Calculations on PbCaS2 (R-3m) with RPA@r2SCAN yield an E$_f$ of -1.59 eV per atom.
Calculations on wolframite-type MgMoO$_4$ with r²SCAN (remark: doubtful: it includes the strain energy of another functional's geometry) yield an E$_f$ of -2.54 eV per atom. In experiments on MgMoO4 (C2/m), the formation enthalpy is -2.4185 eV/atom (298 K).